{"compound": "α-cristobalite SiO2(101) with 4.9 single silanols per nm²", "system": "band of the skeletal bend at Si bonded to C and three O (mixed with the skeletal bend at C bonded to two C and Si; skeletal bend at CH bonded to two C; one mode per cell) at the reacting site after the step O-H* + SiPh(OMe)3 → O-SiPh(OMe)2* + MeOH, 1.6 nm² cell", "method": "rev-vdW-DF2", "remark": "such values missed their lab check in r2SCAN+rVV10; the product may have lower forms", "ω_harm [1/cm]": 473}
{"compound": "clean Si(111)-2×2 with adatoms", "system": "band of the antisymmetric deformation of GeH3 bonded to Si (2 modes per cell) at the reacting site after the step GeH4(g) → GeH3* + H* (at an adatom and the nearest rest atom (bare Si and bare Si)), 1.5 nm² cell", "method": "DFT-PBEsol", "remark": "the product may have lower forms", "intensity-weighted harmonic frequency ΣI_iω_i/ΣI_i [1/cm]": 842}